Simulation summary

mBEEF predicts that YClIBr (C2) (remark: doubtful: it includes the strain energy of another functional's geometry) has an E_mix (ref. YClBr2 and YClI2, both C2/m) of 1.676 meV/atom.